GeCu2O4 in Fddd, Sb substituting for Ge, 1 in 4 by PBEsol (remark: doubtful) => substitution energy 1.20 eV